Formula; Case; Method; Remark; Result
pristine Cu(111); "N atom (in C6H14N; bonded to 2 C, and to 2 Cu of the surface) of the adsorbed product of the step SiH3(NiPr2) → SiH3* + NiPr2*, coverage 1.14 per nm²"; r²SCAN+rVV10; the product may have lower forms; "smallest bonded N–C distance 1.48 Å; max. N-C bond distance 1.49 Å; minimum N–Cu bond distance to the substrate 2.03 Å; d_max(N–Cu) to the surface 2.04 Å; height z (z = 0 at the top heavy atom of the adsorbate-free surface) 1.8 Å"
clean Si(100)-p(2×2) surface with asymmetric dimers; "N atom (bonded to 2 C and Hf, and to Si of the surface; one of 2 alike) of intact adsorbed Hf(NEtMe)4, coverage 0.42 per nm²"; r²SCAN+rVV10; -; "smallest bonded N–C distance 1.49 Å; max. N-C bond distance 1.50 Å; d_N-Hf 2.38 Å; N(adsorbate)-Si(surface) bond distance 1.86 Å; height z (z = 0 at the top heavy atom of the adsorbate-free surface) 1.3 Å"
amorphous Al2O3 with 7.2 OH per nm²; N atom (bonded to 2 C and W, and to Al of the surface) of intact adsorbed W(NtBu)2(NMe2)2, coverage 0.45 per nm²; r²SCAN+rVV10; "one small patch, and a learned potential made the glass; the surface is metastable, as it has a lower form; at best metastable, as a reacted form is lower"; "smallest bonded N–C distance 1.47 Å; max. N-C bond distance 1.48 Å; d_N-W 2.22 Å; N(adsorbate)-Al(surface) bond distance 1.98 Å; height z (z = 0 at the top heavy atom of the adsorbate-free surface) 0.1 Å"
clean diamond(100) in the symmetric-dimer (2×1) structure; "N atom (in C8H23HfN4; bonded to 2 C and Hf, and to C of the surface) of reacted Hf(NMe2)4 (split into C8H23HfN4 (on C) and H (on C)), coverage 0.99 per nm²"; r²SCAN+rVV10; other products may be lower; "smallest bonded N–C distance 1.46 Å; max. N-C bond distance 1.52 Å; d_N-Hf 2.58 Å; N(adsorbate)-C(surface) bond distance 1.51 Å; height z (z = 0 at the top heavy atom of the adsorbate-free surface) 1.5 Å"